Computed values

[rev-vdW-DF2] CCHCHCHCC on Ir(111) with 3.9 preadsorbed N atoms per nm², 1.03 nm² cell: minimum adsorbate–surface C–Ir distance = 1.99 Å, d_max(C-C) within the adsorbate = 1.42 Å, C–H bond length in the adsorbate = 1.09 Å